First-principles data

- MgIn<sub>2</sub>Se<sub>4</sub> (P-42m, no. 111): r2SCAN+rVV10 shifted to the HSE06 gap calculated onset energy in excess of the band gap E<sub>g</sub> 0.05 eV, photon energy at which the direct absorption coefficient reaches 10 μm⁻¹ 3.17 eV, optical absorption coefficient for vertical transitions at a wavelength of 589 nm 0.95 per μm, ideal PCE at 0.5 μm absorber thickness (direct transitions only) 19.5 %
- C<sub>8</sub>H<sub>8</sub>Ag<sub>2</sub>N<sub>6</sub>O<sub>11</sub>Zn (P-1, no. 2): r2SCAN+rVV10 mean net atomic charge of Ag from Bader analysis 0.67 e, mean net atomic charge of Zn from Bader analysis 1.42 e, mean net atomic charge of C from Bader analysis 1.12 e, mean net atomic charge of O from Bader analysis -1.25 e, mean net atomic charge of N from Bader analysis -0.52 e, mean net atomic charge of H from Bader analysis 0.65 e